DFT results

r²SCAN gives an O atom (bonded to 1 In and 2 Ga; to 2 In and 1 Ga without the defect; 1.63 Å from the defect) at interstitial H (charge -1; as a hydroxyl; nearest metals Ga at 2.2 Å, In at 2.5 Å, Zn at 2.6 Å, Ga at 2.7 Å and Ga at 2.8 Å) in a-InGaZnO4 model prepared by cooling at 3 K/ps (remark: such values missed their lab check; a learned potential made the glass; it may ionize in a larger cell; metals trap two of the electrons, and in HSE06 such forms are almost never as stable as charge +1; includes a lasting rearrangement of the glass) a ¹⁷O quadrupole coupling C_Q (eQV_zz/h) of -3.97 MHz and a η (EFG) of 0.84.
r²SCAN gives an O atom (neighbours Ga at 1.85 Å (which has 5 O), Zn at 1.97 Å (4 O), Zn at 2.02 Å (4 O), In at 2.25 Å (4 O); 2.87 Å from the defect) at an O vacancy (charge 0; the missing O was bonded to 2 In and 1 Ga; nearest metals In at 1.5 Å, In at 1.6 Å, Ga at 2.9 Å, Ga at 3.1 Å and In at 3.4 Å) in amorphous In-Ga-Zn oxide (In:Ga:Zn = 3:1:2) (remark: such values missed their lab check; a learned potential made the glass; it may ionize in a larger cell; includes a lasting rearrangement of the glass) a ¹⁷O quadrupole coupling C_Q (eQV_zz/h) of 3.26 MHz and a η (EFG) of 0.68.
HSE06 on r2SCAN geometries gives an O atom (bonded to 2 Ga and 1 Zn; 3.11 Å from the defect) at interstitial H (charge -1; as H on metal; nearest metals In at 1.8 Å, Zn at 2.0 Å, In at 2.8 Å, Ga at 2.9 Å and Zn at 3.2 Å) in amorphous oxide with a metal composition of In:Ga:Zn = 1:3:2 (remark: such values missed their lab check; a learned potential made the glass; usually not the lowest form at this charge) a ¹⁷O quadrupole coupling C_Q (eQV_zz/h) of 4.46 MHz.
r²SCAN predicts that an O atom (bonded to 1 In, 1 Ga and 2 Zn; 2.79 Å from the defect) at an O vacancy holding one H (charge -1; as H on metal; the missing O was bonded to 1 In and 3 Zn; nearest metals Zn at 1.6 Å, Zn at 1.8 Å, In at 2.0 Å, Zn at 2.2 Å and Zn at 3.1 Å) in amorphous oxide with a metal composition of In:Ga:Zn = 5:1:6 (remark: such values missed their lab check; a learned potential made the glass; it may ionize in a larger cell; metals trap two of the electrons, and in HSE06 such forms are almost never as stable as charge +1) has a ¹⁷O quadrupole coupling C_Q (eQV_zz/h) of 2.20 MHz and a η (EFG) of 0.29.